DFT results

the gas-phase dissociative ionization e⁻ + RuBr2(CO)3 → RuBr2(CO)2 + CO⁺ + 2 e⁻ by PBE0-D3(BJ)//ωB97X-D3(BJ) (remark: not checked against measurements) -> thermochemical onset at 0 K 15.37 eV
low-density non-crystalline InGaZnO$_{4}$ (mass density 5.53 g/cm³), In atom (bonded to 5 O; to 6 O without the defect; 2.56 Å from the defect) at an O vacancy (charge +2; the missing O was bonded to 3 In and 1 Ga; nearest metals Ga at 2.1 Å, In at 2.3 Å, In at 2.6 Å, In at 2.6 Å and Ga at 3.3 Å) by LAK on r²SCAN geometries (remark: such values missed their lab check, which had only other elements; a learned potential made the glass; includes a lasting rearrangement of the glass) -> indium-115 quadrupolar coupling C_Q 121 MHz
transition state for diffusion of O into the Si-terminated C54-TiSi2(111) surface, axes a < b < c, the most weakly bound atom of an adsorbed layer of 4.4 O atoms/nm² (3 per cell), with the others left on the surface, between its most stable site up to 2.15 Å deep and that 2.15 to 4.3 Å deep by rev-vdW-DF2 (remark: the clean surface is partly reconstructed) -> height of O relative to the top atomic plane of the clean surface -3.21 Å, distance from the oxygen atom to its nearest silicon neighbor 1.70 Å, distance from the oxygen atom to its nearest titanium neighbor 1.98 Å, distance between O and its nearest O neighbour in the adsorbed layer 5.22 Å, Bader charge of the oxygen atom -1.48 e
polar orthorhombic (Pca21) HfO2 with La on 6.25% of the cation sites and compensating vacancies on 1.56% of the O sites, (001) film at +3% biaxial strain, one quasi-random Hf30La2O63 cell, single domain, axis 1 the long one and 3 along the polarization as counted from fluorite by PBEsol (remark: not checked against measurements) -> stiffness matrix element C11 21 GPa, stiffness matrix element C22 288 GPa, stiffness matrix element C33 289 GPa, stiffness matrix element C23 73 GPa, stiffness matrix element C13 -7 GPa, stiffness matrix element C12 -24 GPa
Ru segregated at the Σ5 (210)[001] symmetric tilt grain boundary in bcc Mo, Γ = 1/0.89 atoms/nm² by r2SCAN (remark: only its sign was checked against measurements; the fracture surfaces are metastable) -> change in ideal work of separation per segregant atom, Rice-Wang thermodynamic model, segregant at its most favourable site on either fracture surface (negative if embrittling) -0.06 eV, ΔW$_{sep}$ per unit area with the solute on its preferred fracture surface, at the most stable site -0.01 J/m2
the gas-phase dissociative ionization e⁻ + GaCl(NMe2) → GaCl + NMe2⁺ + 2 e⁻ by B2GP-PLYP-D3(BJ)//ωB97X-D3(BJ) (remark: not checked against measurements; a ground state's spin is unsure; the ion is taken intact, though it has a lower isomer) -> thermochemical onset at 0 K 9.73 eV
gaseous Hf(MeCp)2Me⁺, cation of: methylbis(methylcyclopentadienyl)hafnium by ωB97M-V//ωB97X-D3(BJ) -> multiplicity of the most stable spin state 1
the second intermediate in the aqueous cleavage of the Si-O bond of Si(OH)2F-OSi(OH)3 (a cluster model of SiO2) by HF with H3O⁺, 3 further explicit waters, etchant at 1 mol/L, its parts already together, associative path; at this point: adduct by ωB97M-V/SMD//B3LYP-D4 -> bond order (Wiberg) of the Si–O linkage to the departing fragment 0.39, intrinsic atomic orbital (IAO) charge on the Si center 1.99 e, leaving O atom charge (IAO) -0.87 e